Q: What does PBEsol+SOC give for cubic MgTiAuZn in F-43m, #216 (at the lattice parameters of MgZrAuZn)?
A: The density of states within about 0.2 eV of the Fermi level is 0.565 states/eV per atom and the mean Fermi velocity is 3.712 10⁵ m/s.

Task: estimate the r2SCAN result for hexagonal Ca<sub>2</sub>NCl in P6<sub>3</sub>/mmc, #194.
Answer: lattice constant a 3.650 Å, lattice constant c 13.23 Å, density 2.821 g/cm³ and mean distance to the nearest neighbour 2.569 Å

Q: What does HSE06 give for monoclinic Ta<sub>5</sub>Au in C2/m, #12?
A: The calculated band gap is 0.00 eV.

Task: estimate the r2SCAN result for rhombohedral Ti<sub>3</sub>C<sub>2</sub> in R3m, #160.
Answer: resistivity times mean free path, ρλ (along c) 25.38 10⁻¹⁶ Ω m²